Formula & Space group & Case & Theory & Remark & Result \\
\hline
SiC (silicon carbide) & P6$_{3}$mc & one Te atom replacing Si at a (6,2) stacking fault (double Shockley type) on the (0001) plane, 4H host, Zhdanov sequence running toward the Si-terminated surface, 0 charge state, energy zero at its bulk hexagonal site & r²SCAN (VASP) & not checked against measurements; the charge may not stay on the guest; a lower structure may be missing & site energy (0.9 Å from the fault's middle towards the anion face, in cubic stacking) -0.471 eV; site energy (1.6 Å from the fault's middle towards the cation face, in cubic stacking) -0.442 eV; site energy (3.5 Å from the fault's middle towards the anion face, in cubic stacking) -0.365 eV; site energy (4.1 Å from the fault's middle towards the cation face, in cubic stacking) -0.303 eV; site energy (14.2 Å from the fault's middle towards the cation face, in cubic stacking) 0.001 eV \\
AlSb (aluminum antimonide) & F$\bar{4}$3m & C_Al at the ISF on the (111) plane, charge state +1, relative to its bulk site on the lower-energy side of the polar fault & HSE06 on r²SCAN geometries (VASP) & not checked against measurements; uncertain by about 0.005 eV from the potential step across the fault & site energy (0.5 Å from the fault's middle towards the cation face, in hexagonal stacking) 0.007 eV; site energy (3.1 Å from the fault's middle towards the anion face, in hexagonal stacking) 0.045 eV; site energy (4.0 Å from the fault's middle towards the cation face, in cubic stacking) -0.020 eV \\